1. one Cl2 molecule on free-standing monolayer h-BN with a triangular 16-atom hole (ten B and six N) whose 12 rim atoms are replaced by O, the relaxed defect's two sides differ, and one is called the upper, in its physisorption well on the way in from above: HSE06-D3(BJ) on r²SCAN+rVV10 geometries theoretical HOMO–LUMO gap at the Γ point in a periodic sheet of 112 atoms 4.92 eV